{"formula": "alpha-cristobalite SiO2 (101) surface carrying 4.9 × 10¹⁴ single silanols/cm²", "case": "band of the Si-O stretch of OH bonded to Si (mixed with the bend of OH bonded to Si; motion of the slab's own bonds; the higher in wavenumber of 2 such; 6 modes per cell) at the reacting site before the step O-HfCl3* + Me2NNH2 → O-HfCl2(NHNMe2)* + HCl (earlier: HfCl4 binds at O-H and loses Cl as HCl), lateral cell size 1.6 nm²", "xc": "r2SCAN+rVV10", "mean internuclear distance r of the bonds taking part in the stretch [Å]": 1.625, "Cartesian force constant of the bonded pair projected onto the bond axis [eV/Å²]": 27.0, "portion of the band attributable to the stated motion [%]": 57}